First-principles data

Cu(111) (bare) versus SiOCH, represented by methylated amorphous SiO2 with 2.8 Si–CH3 and 1.4 OH per nm², initial uptake of tricarbonyl(2,3-dimethylbutadiene)ruthenium after the inhibitor acetic acid (100 Pa; a full layer wherever it stays), precursor pressure of 10 Pa by transition-state theory on optB88-vdW//r2SCAN+rVV10 (no better than guessing on published processes) (remark: r2SCAN+rVV10 missed its lab check on sticking probabilities; first steps on ideal surfaces, not a film's selectivity; one patch of a glass that a learned potential made; the slab may have a lower form; this approach missed its lab check on selectivity; uptake on Cu(111) is rough; uptake on SiOCH may be too high) -> log10 of the uptake rate ratio of Cu(111) to SiOCH at 150 °C -8.1, log10 of the uptake rate ratio of Cu(111) to SiOCH at 250 °C -6.9, log10 of the uptake rate ratio of Cu(111) to SiOCH at 350 °C -6.1